Within r²SCAN, Ba3WO6 (space group Fm-3m) is found to have a calculated least direct gap slope with log volume of -2.18 eV and a hydrostatic bulk modulus of 106 GPa.
NbCo4Au (space group F-43m) was studied in r²SCAN, where its electrons per atom (filled shells, Nb 4d) equals 4.4, its band centre from the Fermi level (filled shells, Nb 4d) equals -2.99 eV, its electrons per atom (filled shells, Co 3d) equals 7.8, its band centre from the Fermi level (filled shells, Co 3d) equals -2.91 eV, its electrons per atom (filled shells, Au 5d) equals 9.6 and its band centre from the Fermi level (filled shells, Au 5d) equals -5.53 eV.
ScVO3 (space group R-3) was studied in HSE, where its calculated least direct gap equals 2.80 eV.
Within r²SCAN, VRu2Be (space group P4/mmm) is found to have a states at the Fermi level per eV per atom of its element (V 3d) of 0.32 and a states at the Fermi level per eV per atom of its element (Ru 4d) of 0.63.
Within r²SCAN, Ca2ZnIn (space group P4/mmm) is found to have a nearest neighbours (Ca–Zn) of 3.17 Å and a nearest neighbours (Ca–In) of 3.33 Å.
Within r²SCAN, L21 Fe2VGe is found to have a unscreened plasma energy of free electrons of 3.71 eV, a lowest plasmon of 21.46 eV, a sunlight absorbed by an opaque piece of 43 %, a daylight through a 10 nm film of 15 % and a mean interband ε2 from 800 to 2500 nm of 29.
MgIn3Bi2 (space group I4_1/amd) was studied in r2SCAN+rVV10, where its absorption of a small sphere in water (400 to 700 nm) equals 9.9 μm²/μm³ and its absorption of a small sphere in water (700 to 1350 nm) equals 2.8 μm²/μm³.
Within r²SCAN, Nb2RhSi2 (space group P4/mbm) is found to have a field gradient Vzz (Nb) of -4.17 ×10²¹ V/m², a field gradient's asymmetry (Nb) of 0.25, a quadrupole coupling size (Nb) of 32.3 MHz, a highest NQR line (Nb) of 5.35 MHz, a field gradient Vzz (Rh) of -5.93 ×10²¹ V/m² and a field gradient's asymmetry (Rh) of 0.00.